Computed values

r2SCAN meta-GGA predicts that Mn5B3 (I4/mcm) has a K0 of 192 GPa. r2SCAN meta-GGA gives MnRhGa2 (P4/mmm) a K0 of 123 GPa. r2SCAN meta-GGA gives ZrFeSi (P-62m) a K0 of 142 GPa. r2SCAN meta-GGA predicts that Fe9Co4 (I4/m) has a K0 of 193 GPa. r2SCAN meta-GGA gives Ba4IrO7 (C2) a K0 of 80 GPa. r2SCAN meta-GGA gives YFe2B2 (I4/mmm) a K0 of 141 GPa. r2SCAN meta-GGA gives Ni4AlSi3 (R3) a K0 of 199 GPa. DFT (PBEsol) gives Sc2MgFeRh2 (P-3m1) a K0 of 123 GPa. r2SCAN meta-GGA predicts that MoFeC (Fdd2) has a K0 of 230 GPa. r2SCAN meta-GGA gives Ni3Rh5 (P-6m2) a K0 of 237 GPa. r²SCAN+rVV10 gives RbAcTe2 (Fm-3m) a K0 of 42 GPa. r2SCAN meta-GGA predicts that Sr3Ge2O7 (I4/mmm) has a K0 of 152 GPa. r2SCAN meta-GGA predicts that Ta2VNi6Ga3 (Immm) has a K0 of 211 GPa. r2SCAN meta-GGA predicts that K3BaNb4O12 (Im-3m) has a K0 of 193 GPa. r2SCAN meta-GGA predicts that La6Ni23 (Fm-3m) has a K0 of 96 GPa. r2SCAN meta-GGA predicts that PuCmFe4 (R-3m) has a K0 of 99 GPa. r²SCAN+rVV10 predicts that NaGa4PbSb3 (P-43m) has a K0 of 46 GPa. r2SCAN meta-GGA gives Co3Mo8N12 (P-31m) a K0 of 300 GPa. r²SCAN+rVV10 predicts that Sc2ZrSiP2S12 (P-1) has a K0 of 24 GPa. r²SCAN+rVV10 predicts that LiBi2VO6 (Cc) has a K0 of 52 GPa. r2SCAN meta-GGA predicts that Pb2HfReO6 (C2/m) has a K0 of 187 GPa. r²SCAN+rVV10 gives Ta2O5 (I41/amd) a K0 of 237 GPa. r²SCAN+U gives ZrV2O4 (P4122) a K0 of 135 GPa. r2SCAN meta-GGA predicts that MgVN2 (P2/c) has a K0 of 194 GPa. r2SCAN meta-GGA gives TiNiGe (R3m) a K0 of 158 GPa. r²SCAN+rVV10 predicts that Cs2S2 (Immm) has a K0 of 15 GPa. r²SCAN+D4 predicts that Lu2SiBr2 (P-3m1) has a K0 of 26 GPa. r2SCAN meta-GGA gives Cs3(CN)2Cl (P-3m1) a K0 of 17 GPa. r2SCAN meta-GGA predicts that Ti3Nb2Mn7 (P-3m1) has a K0 of 89 GPa. r2SCAN meta-GGA predicts that Ti2MnSb3 (P63/mmc) has a K0 of 77 GPa. r2SCAN meta-GGA gives TlCu3Ti2Te5 (Cmcm) a K0 of 48 GPa. r2SCAN meta-GGA gives YCo2Cu3 (Cmmm) a K0 of 128 GPa.